Computed values

r2SCAN predicts that Zr4ZnGa (space group P4/mcc) has an absorption cross section per unit volume of a small sphere in water from 400 to 700 nm of 16 μm²/μm³ and an absorption cross section per unit volume of a small sphere in water from 700 to 1350 nm of 5.6 μm²/μm³.